Calculated properties

compound & system & theory & remark & electron affinity χ referenced to the bulk CBM on the side with the higher vacuum level [eV] & bulk-based EA of the surface with the lower E$_{vac}$ [eV] \\
\hline
M-phase (P21/c) HfO$_2$ (001) film with 6 layers of metal ions and vacuum on both sides & 26 Å² surface cell, 2 HF added to each of the top and bottom faces & one-shot HSE06 on r²SCAN+rVV10 orbitals and geometries & not checked against measurements; sensitive to the arrangement of H; the k-mesh can miss a band edge & 2.90 & 2.33 \\